First-principles data

Formula  Functional  Remark  RI at 1550 nm
non-crystalline arsenic-tellurium (12 at.% As and 88 at.% Te)  r²SCAN with HSE06's shift  a learned potential made the glass  4.944
non-crystalline silicon-tellurium-sulfur (46 at.% Si, 31 at.% Te and 23 at.% S)  r²SCAN with HSE06's shift  a learned potential made the glass  2.786